DFT results

Ga3Ca5 in I4/mcm, #140
functional: r²SCAN
highest mode slope: 5.6 cm-1/GPa
highest mode Gruneisen parameter: 0.82
least Gruneisen parameter of modes from 50 cm-1: 0.2
bulk modulus: 33 GPa

AlIrCoTi in F-43m, #216
functional: r²SCAN + SOC
magnetic anisotropy constant: 1.06 MJ/m³
magnetic anisotropy energy: 0.36 meV per magnetic atom

CuPtNiHf in I-4m2, #119
functional: r²SCAN
field gradient Vzz (Pt): 2.55 ×10²¹ V/m²
field gradient's asymmetry (Pt): 0.00

NaPuWMoO8 in I-4
functional: HSE06
calculated least direct gap: 2.70 eV

BaCa2Ag in P4/mmm
functional: r²SCAN
states at Fermi level: 0.53 per eV per atom
unenhanced Sommerfeld coefficient: 4.96 mJ/(mol K²)

NbLaBa2O6 in C2/m, #12, W atom occupying a Nb lattice site (WNb)
functional: r²SCAN with HSE06 band edges
remark: further charges may be stable
emission width at 300 K (hole capture at charge 0): 0.67 eV

PdZnSr2O5 in Cmc2_1, #36, antisite Pd on the Zn sublattice (PdZn)
functional: r²SCAN with HSE06 band edges
emission width at 300 K (hole capture at charge 0): 0.47 eV

Ca2Ge7O16 in P-4b2, #117, vanadium atom occupying a Ge lattice site, at (0.37, 0.87, 0), Wyckoff 4g, synthesis conditions most conducive to this defect
functional: r²SCAN with HSE06 band edges
formation energy with Fermi level at valence band top (charge 0): 0.41 eV

PbAu2Sr2 in Cmmm, #65
functional: r²SCAN
field gradient Vzz (Au): 30.2 ×10²¹ V/m²
field gradient's asymmetry (Au): 0.22

TiNb2AuN in P4/mmm
functional: r²SCAN
field gradient Vzz (Au): -6.42 ×10²¹ V/m²
field gradient's asymmetry (Au): 0.00
quadrupole coupling size (Au): 84.9 MHz
highest NQR line (Au): 42.5 MHz

Fe2CaTlBr8 in P1, #1
functional: HSE06
calculated least direct gap: 1.55 eV
calculated band gap with spin-orbit coupling: 1.52 eV

AuPtRh2Sc4 in R-3m, #166
functional: r²SCAN
field gradient Vzz (Pt): 1.66 ×10²¹ V/m²
field gradient's asymmetry (Pt): 0.00
field gradient Vzz (Au): -1.54 ×10²¹ V/m²
field gradient's asymmetry (Au): 0.00

PtFe2Cr in I-4m2, #119
functional: r²SCAN + SOC
orbital moments (spins along a, Pt): 0.063 μB

IrNi3 in Imm2, #44
functional: r²SCAN
field gradient Vzz (Ir): -4.36 ×10²¹ V/m²
field gradient's asymmetry (Ir): 0.92
quadrupole coupling size (Ir): 86.0 MHz
highest NQR line (Ir): 48.7 MHz

Zn3IrLa2 in Cm, #8, iridium-193 Mössbauer spectra
functional: r²SCAN
quadrupole splitting (Ir): 4.57 mm/s
field gradient Vzz (Ir): 27.3 ×10²¹ V/m²
field gradient's asymmetry (Ir): 0.73

trigonal GST, hole carriers
functional: HSE06 + SOC
Seebeck coefficient at 900 K (doping 1e+18 per cm³): 97 μV/K
Seebeck coefficient at 900 K (doping 1e+21 per cm³): 95 μV/K

amorphous Ni–Nb (71 at.% Ni and 29 at.% Nb)
functional: r²SCAN
remark: a learned potential made the glass; the density missed its lab check
mean coordination by solid-angle shells: 12.193
mean bond length by solid-angle shells: 2.614 Å

AuMg4Ba2Ge3 in P-4m2, #115, gold-197 Mössbauer spectra
functional: r²SCAN
quadrupole splitting (Au): 3.65 mm/s
field gradient Vzz (Au): 34.4 ×10²¹ V/m²
field gradient's asymmetry (Au): 0.00

EuVO4 in I41/amd, on the r2SCAN structure
functional: CAM-B3LYP
calculated band gap: 6.95 eV

BiEu2Rb2Sb in P4mm, #99
functional: r²SCAN + SOC
orbital moments (spins along c, Bi): 0.013 μB
orbital moments (spins along c, Sb): 0.005 μB
orbital moments (spins along a, Eu): -0.053 μB
orbital moments (spins along a, Bi): 0.015 μB
orbital moments (spins along a, Sb): 0.005 μB

lithium cyanamide in I4/mmm, #139, evaluated at temperature T = 300 K
functional: r²SCAN
lattice thermal conductivity (a): 26 W/(m K)
lattice thermal conductivity (b): 26 W/(m K)
lattice thermal conductivity (c): 17 W/(m K)

InTaTi4 in C2/m, #12
functional: r²SCAN + SOC
magnetic anisotropy constant: 0.60 MJ/m³
magnetic anisotropy energy: 0.10 meV per magnetic atom

cubic Pd16S7(110) with a cubic ZrW2(110) overlayer
functional: r²SCAN+rVV10
remark: the work of separation and contact potential missed their lab checks
contact potential: -1.40 eV

NaGd2OsO6 in P21/c, 189Os Mössbauer spectrum
functional: r²SCAN
quadrupole coupling (Os): 3.30 mm/s
field gradient Vzz (Os): 4.64 ×10²¹ V/m²
field gradient's asymmetry (Os): 0.60